Formula; Symmetry; Case; Functional; Remark; Result
PtMo3Nb4; Pmmm; -; DFT-LDA; -; electronic DOS in a window of about ±0.4 eV centered on the Fermi energy 0.752 states/eV per atom
Ag3Au; P63/mmc; -; HSE06 hybrid DFT; -; "electronic DOS in a window of about ±0.4 eV centered on the Fermi energy 0.249 states/eV per atom; highest Γ-point phonon frequency of the simulation cell 155.8 cm⁻¹; mixing enthalpy (reference states: Au and Ag, both in space group P63/mmc) -46.02 meV/atom"
Cu4NiCo; P2/m; -; r2SCAN meta-GGA; -; "electronic DOS in a window of about ±0.4 eV centered on the Fermi energy 0.524 states/eV per atom; spin polarisation near the Fermi level -38.89 %; highest Γ-point phonon frequency of the simulation cell 278.2 cm⁻¹; maximum spin magnetic moment on a single atom 1.973 μ_B; E_mix (ref. NiCu2 and CoCu2, both P-3m1) 1.053 meV/atom"
Cu4Ni; C2/m; -; GGA-PBEsol; -; electronic DOS in a window of about ±0.4 eV centered on the Fermi energy 0.561 states/eV per atom
PbRh4Mg4Si3; I4mm; -; OFR2; -; electronic DOS in a window of about ±0.4 eV centered on the Fermi energy 0.429 states/eV per atom
Y2ScRh3Ni3In3; Imm2; -; HSE06 hybrid DFT; -; electronic DOS in a window of about ±0.4 eV centered on the Fermi energy 0.448 states/eV per atom
ordered Mg0.5Zn0.5Sc; Cmmm; -; HSE06 hybrid DFT; -; electronic DOS in a window of about ±0.4 eV centered on the Fermi energy 0.652 states/eV per atom
Co2FeScC; P4/mmm; -; GGA-PBEsol; -; "electronic DOS in a window of about ±0.4 eV centered on the Fermi energy 0.667 states/eV per atom; spin polarisation near the Fermi level -24.95 %; maximum spin magnetic moment on a single atom 0.472 μ_B"
PdFeZr2; P4/mmm; -; HSE06 hybrid DFT; -; "electronic DOS in a window of about ±0.4 eV centered on the Fermi energy 0.619 states/eV per atom; spin polarisation near the Fermi level -5.07 %; maximum spin magnetic moment on a single atom 2.867 μ_B"
Al4Hg3InZn4; I4mm; -; optPBE-vdW; doubtful; electronic DOS in a window of about ±0.4 eV centered on the Fermi energy 0.347 states/eV per atom
TiWC2; P-6; -; r2SCAN meta-GGA; -; electronic DOS in a window of about ±0.4 eV centered on the Fermi energy 0.552 states/eV per atom
HfSc3Ga4Sb4; I4mm; -; r2SCAN meta-GGA; -; electronic DOS in a window of about ±0.4 eV centered on the Fermi energy 0.402 states/eV per atom
Ca2Co2BSi; C2/m; -; N12; -; electronic DOS in a window of about ±0.4 eV centered on the Fermi energy 0.540 states/eV per atom
Sc3HfZr2Ni6; C2/m; +1% biaxial strain in the (001) plane; r2SCAN+rVV10; -; "electronic DOS in a window of about ±0.4 eV centered on the Fermi energy 0.778 states/eV per atom; energy difference ΔE with respect to the unstrained lattice 1.642 meV/atom; average in-plane normal stress (+ tensile, − compressive) 1.650 GPa"
In2ZnLa; C2/m; -; r2SCAN+D3(BJ)-ATM+SOC; -; electronic DOS in a window of about ±0.4 eV centered on the Fermi energy 0.454 states/eV per atom
VNbF6; I4/mmm; -; GGA-PBEsol; -; "electronic DOS in a window of about ±0.4 eV centered on the Fermi energy 0.521 states/eV per atom; polycrystalline shear modulus in the Voigt-Reuss-Hill approximation 35.29 GPa; polycrystalline Young's modulus (Hill) 94.49 GPa; maximum spin magnetic moment on a single atom 1.983 μ_B; Poisson's ratio ν_H in the Hill approximation 0.339"
AlHgZn; P4/nmm; -; optPBE-vdW; doubtful; electronic DOS in a window of about ±0.4 eV centered on the Fermi energy 0.321 states/eV per atom
ordered SrNi2Si1.5Ge0.5; Amm2; -; GGA-PBEsol; -; "electronic DOS in a window of about ±0.4 eV centered on the Fermi energy 0.629 states/eV per atom; highest Γ-point phonon frequency of the simulation cell 352.4 cm⁻¹; E_mix (ref. SrNi2Si2 and SrNi2Ge2, both I4/mmm) -1.336 meV/atom"
SnSb2As; Pmm2; -; GGA-PBEsol; -; "electronic DOS in a window of about ±0.4 eV centered on the Fermi energy 0.457 states/eV per atom; highest Γ-point phonon frequency of the simulation cell 151.2 cm⁻¹"
Ga3IrCe; Fmm2; -; HISS; -; electronic DOS in a window of about ±0.4 eV centered on the Fermi energy 0.617 states/eV per atom
Rh3P2; P-4m2; -; optPBE-vdW; -; electronic DOS in a window of about ±0.4 eV centered on the Fermi energy 0.603 states/eV per atom
PtMn3C; P-4m2; at the lattice parameters of Mn3PtN; rev-vdW-DF2; -; "electronic DOS in a window of about ±0.4 eV centered on the Fermi energy 0.775 states/eV per atom; maximum spin magnetic moment on a single atom 2.437 μ_B"
K2TiH5; P4/mmm; on the lattice of K2CrH5; r2SCAN meta-GGA; -; electronic DOS in a window of about ±0.4 eV centered on the Fermi energy 0.391 states/eV per atom
AgLa2Mg3; Pmm2; -; r2SCAN meta-GGA; -; electronic DOS in a window of about ±0.4 eV centered on the Fermi energy 0.777 states/eV per atom
Ir2CoV3; C2/m; -; HSE06 hybrid DFT; -; "electronic DOS in a window of about ±0.4 eV centered on the Fermi energy 0.684 states/eV per atom; highest Γ-point phonon frequency of the simulation cell 272.0 cm⁻¹"
TaHfN; P4/nmm; -; HSE06 hybrid DFT; -; electronic DOS in a window of about ±0.4 eV centered on the Fermi energy 0.334 states/eV per atom
Al2Cu2Pt3Ag; Fmmm; -; HSE06 hybrid DFT; -; "electronic DOS in a window of about ±0.4 eV centered on the Fermi energy 0.210 states/eV per atom; polycrystalline shear modulus in the Voigt-Reuss-Hill approximation 72.49 GPa; polycrystalline Young's modulus (Hill) 192.1 GPa; highest Γ-point phonon frequency of the simulation cell 278.2 cm⁻¹; Poisson's ratio ν_H in the Hill approximation 0.325; longitudinal sound velocity v_l (polycrystalline) 4.658 km s⁻¹"
PtSSe; P3m1; -; rVV10; -; electronic DOS in a window of about ±0.4 eV centered on the Fermi energy 0.250 states/eV per atom
NbWS2Se2; Amm2; -; DFT-LDA; -; electronic DOS in a window of about ±0.4 eV centered on the Fermi energy 0.454 states/eV per atom
Ni3Ca2SrSi6; C2/m; -; rVV10; -; electronic DOS in a window of about ±0.4 eV centered on the Fermi energy 0.343 states/eV per atom
ordered FeTaTe0.5Se2.5; Pm; -; HSE06+D3(BJ); not the ground state; "electronic DOS in a window of about ±0.4 eV centered on the Fermi energy 0.111 states/eV per atom; spin polarisation near the Fermi level -27.59 %; maximum spin magnetic moment on a single atom 3.146 μ_B; E_mix (ref. FeTaTe3 and FeTaSe3, both P21/m) -0.604 meV/atom"
Y2GaP; C2/m; -; DFT-LDA; -; electronic DOS in a window of about ±0.4 eV centered on the Fermi energy 0.498 states/eV per atom